Pt on Si's site with added H near the interface of SiO2 on Si0.75Ge0.25(001) strained to Si, 3.4 Å into the Si0.75Ge0.25 from interface 1 / HSE (remark: one site in one model) / integrated spin density in charge state +1 0.00 μB
C dangling bond with three Si back-bonds and added NH$_2$ near the SiO$_2$ interface on the polar faces of 4H-SiC, 1.0 Å into the 4H-SiC from interface 2, the C face, (000-1), of 4H-SiC against SiO2 / HSE (remark: one site in one model; its depth differs with its charge) / integrated spin density in charge state 0 0.00 μB